Simulation summary

Q: What does DFT-PBE give for PtPdSi2 in No. 26 (remark: doubtful: it includes the strain energy of another functional's geometry)?
A: The heat of formation is -0.55 eV atom⁻¹.

Task: estimate the DFT-PBEsol result for Cs2MgCdBr6 in No. 164 (remark: doubtful).
Answer: harmonic mean of the directional hole effective masses 1.276 m_e

Task: estimate the DFT-PBEsol result for the (110) surface of fluorite-type CoSi2 in Fm-3m (5.7 Å film) (remark: doubtful: it includes the strain energy of another functional's geometry).
Answer: surface formation energy 1.95 J m⁻²

Q: What does DFT-PBE give for Hg3Zn3Se3Te2S in No. 157?
A: The arithmetic mean of the Voigt and Reuss shear moduli is 17.73 GPa, the E_VRH is 47.00 GPa, the ω_max(Γ) of the simulation cell is 257.2 1/cm, the excess enthalpy over a mechanical mixture of P3m1 HgZnSeTe and P3m1 HgZnSeS is -5.992 meV/atom, the polycrystalline Poisson's ratio ν (Hill average) is 0.326 and the speed of sound (longitudinal, polycrystalline) is 3.252 km/s.

Q: What does DFT-PBE give for the (10-10) CrFeTe2 surface in No. 164 (13.9 Å thick film)?
A: The near-Fermi-level density of states (DOS, window half-width ≈ 0.2 eV) is 0.750 states/eV per atom, the spin polarization around the Fermi energy is 12.85 % and the maximum site-projected spin moment is 3.274 μ_B.

Task: estimate the DFT-PBE result for alpha-sodium disulfide.
Answer: heat of formation -0.83 eV atom⁻¹
In experiments on it, the formation enthalpy is -397 kJ/mol for Na2S2 (298 K).

Task: estimate the DFT-PBEsol result for AlGa2BN4 in No. 38.
Answer: m_e* 0.43 m_e

Task: estimate the PBE+D3(BJ) result for an isolated sheet of MnBi2Se2Te2 in No. 166 (1 ML).
Answer: magnetic moment per atom 0.71 Bohr magnetons per atom

Task: estimate the DFT-PBEsol result for Ga at the Ti position (GaTi) in Sr2HfTiO6 in No. 87 (sublattice concentration 1/4) (remark: doubtful).
Answer: cell spin magnetic moment 0.499 μ_B and maximum site-projected spin moment 0.034 μ_B

Task: estimate the AM05 result for the (010) Fe2Co surface in No. 69 (7.9 Å thick film).
Answer: near-Fermi-level density of states (DOS, window half-width ≈ 0.2 eV) 0.935 states/eV per atom, spin polarization around the Fermi energy -50.69 % and maximum site-projected spin moment 2.715 μ_B

Task: estimate the DFT-PBEsol result for the (11-20) TaSiC2 surface in No. 186 (8.0 Å thick film).
Answer: surface formation energy 2.06 J m⁻²

Task: estimate the DFT-r2SCAN result for the (100) TiGeSi surface in No. 15 (6.4 Å thick film).
Answer: near-Fermi-level density of states (DOS, window half-width ≈ 0.2 eV) 0.582 states/eV per atom